Computed values

- tetragonal AlInHgS4 (I-4): HSE06+D3 E_f -0.77 eV/atom
- Sr16Ag2Zr3Ti11O46(O2) (P1): r²SCANh E_f -3.19 eV/atom
- tetragonal AlCo8 (I4/mmm): r2SCAN meta-GGA E_f -0.07 eV/atom
- tetragonal Nb4Sr2O7 (I4/mmm): r2SCAN meta-GGA E_f -2.69 eV/atom